The point defect Sb_Bi in Zr-Fe-Bi compound Zr6FeBi2 [P31m, trigonal] (site fraction 1/6) was studied in r2SCAN (remark: doubtful: the cells may differ in a second way, such as a distortion that only some of them made, so their differences needn't come from the stated change), where its density of states within about 0.4 eV of the Fermi level equals 0.860 states/eV per atom.